Calculated properties

At the r²SCAN+rVV10 level, a single In adatom on clean Ge(100)-p(2×2) with buckled dimers shows a minimum adatom–Ge distance at the TS of the lowest-barrier hop of 2.93 Å, a Δz from the clean surface's topmost atom, at the saddle point of the hop with the lowest activation energy of 1.45 Å, a Bader charge at the saddle point of the lowest-barrier hop of 0.47 e and an unsigned Hirshfeld spin moment of the adatom in the transition state for the easiest hop of 0.14 μ_B.